First-principles data

* Sc$_5$AgSeS$_7$ (R3m, #160): HSE06 calculated lowest direct bandgap 2.472 eV
* Pt$_7$Al (Fm-3m, #225): SCAN+rVV10 (remark: doubtful: it includes the strain energy of another functional's geometry) formation energy per atom -0.40 eV/atom
* Ca$_4$As$_2$ClI (R3m, #160), 10% unlike-species pairs, R3m ordering: r²SCAN electronic DOS in a window of about ±0.4 eV centered on the Fermi energy 0.509 states/eV per atom, energy per atom referenced to the R-3m-ordered phase with 40% unlike pairs 301.4 meV/atom
* Hf$_2$GaN (R-3m, #166): vdW-DF3-opt1 electronic DOS in a window of about ±0.2 eV centered on the Fermi energy 0.363 states/eV per atom, avg. Fermi velocity v$_F$ 5.093 10⁵ m/s